Calculated properties

[HSE06+rVV10 on r2SCAN+rVV10 geometries] Na/1T-TiS2 monolayer with one upper-face S monovacancy (one Na atom, no substrate) (remark: the same calculation in r2SCAN+rVV10 missed its lab check): binding energy (at its deepest site, against the free atom, positive if bound) = 2.98 eV, energy relative to the free atom (at the transition state for passing through) = 0.96 eV, energy relative to an adatom on the pristine sheet (at its deepest site) = -0.20 eV, energy relative to an adatom on the pristine sheet (at the transition state for passing through) = 3.74 eV
[RPBE on rev-vdW-DF2 geometries] single Ta atom on S-deficient freestanding monolayer 1H-TaS2, one S atom removed from the top surface (remark: the same calculation in r2SCAN+rVV10 missed its lab check): binding energy (at its deepest site, against the free atom, positive if bound) = 6.05 eV, energy relative to the free atom (at the transition state for passing through) = -3.83 eV, energy relative to an adatom on the pristine sheet (at its deepest site) = 0.33 eV, energy relative to an adatom on the pristine sheet (at the transition state for passing through) = 2.55 eV
[HSE06+rVV10 on r2SCAN+rVV10 geometries] one Ta atom on defect-free freestanding single-layer 1T-SnS2 (remark: the same calculation in r2SCAN+rVV10 missed its lab check; may not be converged; a lower state that displaces an atom of the sheet isn't counted): binding energy (at its deepest site, against the free atom, positive if bound) = 8.75 eV
[RPBE on rescaled r2SCAN geometries] cubic aluminum (Al) [Fm-3m], complex of two manganese atoms replacing two aluminum atoms, 108-atom host supercell (remark: the same calculation in r2SCAN missed its lab check on indium's pairs in Cu and Ag; takes r2SCAN's k-mesh correction, which is too large for this functional; may not be converged with the k-mesh): binding energy (of the most stable configuration found, positive if they attract) = 0.090 eV